DFT results

formula & case & functional & shortest Hf–O bond [Å] & length of the longest hafnium–oxygen bond [Å] & d(Hf–O_ads) [Å] \\
\hline
hydroxylated monoclinic HfO2(-111), with 2.3 terminal OH, 2.3 bridging OH and 2.3 H2O per nm² & surface Hf atom (bonded to 6 O, and to O of the adsorbate; 2.0 Å below the adsorbate-free surface's top heavy atom) beside intact adsorbed EtOH, coverage 0.76 per nm² & r2SCAN+rVV10 & 2.03 & 2.26 & 2.30 \\